DFT results

## diamond cubic Si in Fd-3m, V$_{\mathrm{Si}}$–C$_{\mathrm{Si}}$ pair, charge -2, C1 but nearly Cs symmetry, local vibrational mode: the 2nd highest of 2
RPBE at r²SCAN's lattice results
remark: the ground state's spin is unsure
harmonic wavenumber (64-site cell, one k-point): 739 cm-1

## gaseous OsO2Cl, name: chlorodioxoosmium
ωB97X-D3(BJ) results
harmonic wavenumber (mode 1 of 6 in ascending order): 165 cm-1
harmonic wavenumber (mode 2 of 6 in ascending order): 171 cm-1
harmonic wavenumber (mode 3 of 6 in ascending order): 299 cm-1
harmonic wavenumber (mode 4 of 6 in ascending order): 450 cm-1
harmonic wavenumber (mode 5 of 6 in ascending order): 1012 cm-1
harmonic wavenumber (mode 6 of 6 in ascending order): 1108 cm-1

## wurtzite GaN in P6$_{3}$mc, N$_{\mathrm{i}}$–N$_{\mathrm{i}}$ pair, charge +2, Cs symmetry, local vibrational mode: the 4th highest of 8 found about its light atoms
r2SCAN results
remark: the defect has a further local mode, which wasn't calculated
harmonic wavenumber: 834 cm-1
harmonic wavenumber (¹⁵N in place of ¹⁴N at both of the defect's N): 830 cm-1

## amorphous SiO2 with 4.1 OH per nm², band of the bend of CH bonded to two C and Hf (mixed with the C-C stretch of CH bonded to two C and Hf; the 2nd highest in wavenumber of 5 such; 2 modes per cell) at the reacting site before the step O-H* + O-Hf(C5H5)(NMe2)2* → (O)2Hf(C5H5)(NMe2)* + HNMe2 (earlier: HfCp(NMe2)3 binds at O-H and loses NMe2 as HNMe2), 1.5 nm² cell
PBEsol results
remark: such values missed their lab check in r2SCAN+rVV10; one small patch, and a learned potential made the glass
harmonic wavenumber (intensity-weighted mean): 1048 cm-1

## bare AlN(10-10), band of the symmetric C-H stretch of CH3 bonded to Al and Si (one mode per cell) at the reacting site after the step SiMe3(NMe2) → SiMe3* + NMe2*, 0.9 nm² cell
PBEsol results
remark: the product may have lower forms
harmonic wavenumber: 2851 cm-1

## β-Si$_{3}$N$_{4}$(0001) with NH$_{2}$ and NH coverages of 6.0 and 6.0 nm⁻², band of the rock of NH2 bonded to Si (one mode per cell) at the reacting site after the step N-H* + SiMe2(NMe2)2 → N-SiMe(NMe2)2* + CH4, 1.5 nm² cell
r²SCAN+rVV10 results
remark: such values missed their lab check in r2SCAN+rVV10; the product may have lower forms
harmonic wavenumber: 927 cm-1
harmonic wavenumber with D in place of H: 736 cm-1

## hydroxylated monoclinic HfO2(-111), with 2.3 terminal OH and 2.3 bridging OH per nm², band of the S-C stretch of CH2 bonded to C and S (mixed with the rock of CH3 bonded to C; skeletal bend at Hf bonded to six O and S; one mode per cell) at the reacting site after the step OH* + EtSH → SEt* + H2O, 1.3 nm² cell
PBEsol results
remark: such values missed their lab check in r2SCAN+rVV10; the product may have lower forms
harmonic wavenumber: 659 cm-1

## clean AlAs(110), band of the bend of AsH bonded to Al and C (mixed with the skeletal bend at C bonded to As and three C; the lower in wavenumber of 2 such; one mode per cell) at the reacting site after the step AsH2C(CH3)3(g) → AsHC(CH3)3* + H* (at two bonded surface atoms (bare Al and bare As)), 1.4 nm² cell
PBEsol results
remark: the product may have lower forms
harmonic wavenumber: 487 cm-1

## α-Al$_{2}$O$_{3}$(0001) surface without adsorbates, band of the C-H stretch of CH3 bonded to Si (one mode per cell) at the reacting site after the step SiMe3(NMe2) → SiMe3* + NMe2*, 1.4 nm² cell
r²SCAN+rVV10 results
remark: such values missed their lab check in r2SCAN+rVV10; the product may have lower forms
harmonic wavenumber: 3103 cm-1
anharmonic wavenumber (Morse estimate): 2977 cm-1
harmonic wavenumber with D in place of H: 2288 cm-1

## bare Cu(111), gain peak (mostly the N-H stretch of NH bonded to C and two Cu) in the infrared difference spectrum (after less before, reacting groups only, field normal to the surface, 20 cm-1 line width) of the step aniline → NHPh* + H* (aniline dissociates at a bond to H), 0.9 nm² cell
r²SCAN+rVV10 results
remark: such values missed their lab check in r2SCAN+rVV10; the product may have lower forms
harmonic wavenumber: 3454 cm-1

## gaseous GeH3, name: germyl radical
ωB97X-D3(BJ) results
harmonic wavenumber (mode 1 of 6 in ascending order): 729 cm-1
harmonic wavenumber (mode 2 of 6 in ascending order): 874 cm-1
harmonic wavenumber (mode 3 of 6 in ascending order): 874 cm-1
harmonic wavenumber (mode 4 of 6 in ascending order): 2143 cm-1
harmonic wavenumber (mode 5 of 6 in ascending order): 2173 cm-1
harmonic wavenumber (mode 6 of 6 in ascending order): 2173 cm-1

## wurtzite ZnO in P6$_{3}$mc, H$_{\mathrm{i}}$–S$_{\mathrm{O}}$ pair, charge +1, Cs symmetry, local vibrational mode: the highest of 4 found about its light atoms, mainly a stretch of O-H
RPBE at r²SCAN's lattice results
remark: further local modes may be missing
harmonic wavenumber: 3336 cm-1